## CCl⁻ + O dissociation channel of electron attachment to an isolated ClCO molecule
B2GP-PLYP-D3(BJ)//ωB97X-D3(BJ) results
remark: not checked against measurements
thermochemical onset at 0 K: 6.04 eV

## loss of one H atom from adsorbed CH$_{3}$N to the Ni(111) surface, leaving CH$_{2}$N* and H*
optB88-vdW//rev-vdW-DF2 results
remark: not checked against measurements
ΔE$_{rxn}$ (species adsorbed separately): 0.17 eV

## bare RuAl(110) surface, C atom (bonded to 3 H and Si) of intact adsorbed SiMeCl3, 1.00 nm⁻² coverage
PBEsol ΔSCF on r²SCAN+rVV10 geometries results
remark: its lab check passed, but had no case like this; at best metastable, as a reacted form is lower
C 1s binding energy (referenced to the Fermi level, calibrated to one measured line): 284.95 eV

## non-crystalline InGaZnO$_{4}$, O atom (bonded to 3 Ga; 3.55 Å from the defect) at interstitial H (charge +1; as a hydroxyl; nearest metals Ga at 2.4 Å, Zn at 2.5 Å, In at 2.7 Å, Ga at 2.8 Å and In at 3.1 Å)
LAK on r²SCAN geometries results
remark: such values missed their lab check; a learned potential made the glass
¹⁷O quadrupolar coupling constant C_Q: 5.39 MHz

## pseudomorphic iridium on a single layer of WSe$_{2}$
r²SCAN+rVV10 results
remark: this method missed its lab check on wetting
energy change per atom on transferring metal from its unstrained bulk to monolayer 1 (negative when it wets): 3.92 eV
film growth energy per atom for monolayer 2, referenced to the relaxed bulk metal: 0.65 eV
film growth energy per atom for monolayer 3, referenced to the relaxed bulk metal: 0.68 eV
Δγ = (E$_{ML}$/sub − E$_{sub}$ − N E$_{bulk}$)/A: 6.66 J m⁻²
E$_{b}$ per atom at 1 ML vs. free atoms (positive = bound): 3.66 eV

## the reaction SiCl2N(C(CH3)(NCH3))(CH3)* → SiClN(C(CH3)(NCH3))(CH3)* + Cl* on Si-terminated CoSi2(111)
harmonic transition-state theory on RPBE//rev-vdW-DF2 results
log10 of the forward rate coefficient in s⁻¹ at 200 °C: 7.0
log10 of the forward rate coefficient in s⁻¹ at 300 °C: 8.1
log10 of the forward rate coefficient in s⁻¹ at 400 °C: 8.8
log10(k$_{rev}$/s⁻¹) at 300 °C, per site at unit coverages: 8.4

## gas-phase reaction cyclo[CH(SiH3)CHCHCHCH] → CpH + SiH2
transition-state theory on ωB97M(2)//PBE0-D3(BJ) with Lindemann falloff results
remark: the same calculation in ωB97M-V missed its lab check on main-group rates
log10 k (s⁻¹) at 300 °C in 100 Pa N$_{2}$: -12.7

## the aqueous half-reaction [Te(OH)6] + 2 e⁻ ⇌ [TeO2(OH)2]²⁻ + 2 H2O
r²SCAN-D4/SMD//B3LYP-D4 with no outer waters and a literature proton hydration energy results
remark: the same calculation in ωB97M-V/SMD missed its lab check; the method's mean absolute error on like measurements is 0.26 V
standard potential E° vs. SHE: 0.03 V

## decomposition of adsorbed SiI$_{3}$CH$_{3}$ to adsorbed CH$_{3}$ and adsorbed SiI$_{3}$ on the Mo(110) surface
rev-vdW-DF2 results
remark: this method missed its lab check; it probably has a faster way to split; only an estimate, as no saddle converged; a reactant or product has no intact minimum
apparent activation energy relative to the gas-phase reactant: -1.11 eV

## Ta- and N-doped o-ZrO$_{2}$ (Pca2₁), Ta on 3.12% of cation sites and N on 1.56% of anion sites, zero stress, single Zr$_{31}$TaO$_{63}$N SQS, single domain, axis 1 ∥ long axis, axis 3 ∥ P (fluorite reference)
DFT-LDA results
remark: not checked against measurements
stiffness tensor element c$_{44}$: 87 GPa
stiffness tensor element c$_{55}$: 94 GPa
stiffness tensor element c$_{66}$: 131 GPa

## reaction Ni(PF3)4(g) + 2 SiH3Cl(g) → NiSi(s) + 4 PF3(g) + SiCl2(g) + 3 H2(g)
optB88-vdW//rev-vdW-DF2 results
remark: this method missed its lab check, putting depositions too far uphill
electronic reaction energy ΔE$_{r}$: 2.18 eV
Gibbs free energy of reaction at 200 °C and 1 bar partial pressure of each gas: -1.54 eV
Gibbs free energy of reaction at 300 °C and 1 bar partial pressure of each gas: -2.23 eV
Gibbs free energy of reaction at 400 °C and 1 bar partial pressure of each gas: -2.92 eV

## bixbyite indium sesquioxide, point defect $\mathrm{Cu_{In}}$, on In bonded to 6 O at 2.18 Å on average, magnetization 2 μB per cell at charge 0 and 1 μB per cell at charge -1, not the lowest-energy form at charge -1
DD-r²SCAN results
remark: such values missed their lab check
structural relaxation energy of the q = 0 state from the atomic positions of the q = -1 state: 0.97 eV
Huang–Rhys factor on the q = 0 potential energy surface, starting from the q = -1 structure: 22
effective vibrational quantum ħΩ at charge 0 along the generalized coordinate Q between charge states 0 and -1: 39 meV
structural relaxation energy of the q = -1 state from the atomic positions of the q = 0 state: 1.02 eV
Huang–Rhys factor on the q = -1 potential energy surface, starting from the q = 0 structure: 27
effective vibrational quantum ħΩ at charge -1 along the generalized coordinate Q between charge states 0 and -1: 34 meV

## diamond cubic elemental silicon, point defect $\mathrm{Mg_{i}}$, N↑ − N↓ equivalent to 1 μB at q = +1 and 0 μB at q = 0
HSE results
remark: depends on the cell's size
(+1/0) defect level above the top of the valence band: 1.10 eV
(+1/0) defect level below the bottom of the conduction band: 0.04 eV
expt.: Si (Fd-3m): defect level below the conduction band = 0.1075 eV (for Mg, donor, interstitial Mg(0)), defect level below the conduction band = 0.2565 eV (for Mg, donor, interstitial Mg(+))

## WO$_{3}$/W(110)
RPBE//rev-vdW-DF2 results
remark: the same calculation in rev-vdW-DF2 missed its lab check
binding energy to the surface (negative if bound): -4.85 eV
formation energy (reference species: W(s), H$_{2}$O(g), H$_{2}$(g)): -2.18 eV

## α-cristobalite SiO2(101) with 4.9 single silanols per nm², etch step (*O)Si(CH3)3 + HF(g) → *OH + SiF(CH3)3(g) (HF breaking the last Si-O back bond), 1.63 nm² cell
HSE06-D3(BJ)//r²SCAN+rVV10 results
calculated band gap of the thin slab before the reaction step, including surface states: 6.76 eV
E$_{HOMO}$ − E$_{vac}$ of the slab before reaction: -7.98 eV
lowest unoccupied level of the slab relative to the vacuum level before reaction: -1.21 eV
calculated transition-state bandgap of the thin slab with surface states: 6.16 eV
calculated HOMO–LUMO gap of the thin slab after the step (including surface states, any gaseous product removed): 7.76 eV
highest occupied orbital energy ε$_{HOMO}$ of the slab relative to E$_{vac}$ (post-step, any volatile product removed): -9.21 eV

## interstitially incorporated Cu in amorphous Ta$_{2}$O$_{5}$, charge state +1, E$_{F}$ at midgap, averaged over the lowest-energy site of each cell
r²SCAN results
remark: not checked against measurements; a learned potential made the glass
solution energy referenced to bulk Cu: 0.11 eV
solution energy (atomic Cu reference): -3.79 eV